We ran HSE06 on a germanium-on-yttrium substitution in cubic O3Y2 (Ia-3) (charge 0, spin 1/2, on the Y site with 6 O at a mean 2.28 Å, about C3 symmetry, nucleus: Y with 6 O at 2.18 to 2.36 Å, 4.22 Å from the atom with the most spin, mean of 3 alike) (remark: this charge is never the stable one; the isotropic part lacks core polarization) and found that its principal ⁸⁹Y hyperfine value (smallest in size) is -0.23 MHz, its principal ⁸⁹Y hyperfine value (middle in size) is -0.28 MHz and its principal ⁸⁹Y hyperfine value (largest in size) is -0.51 MHz.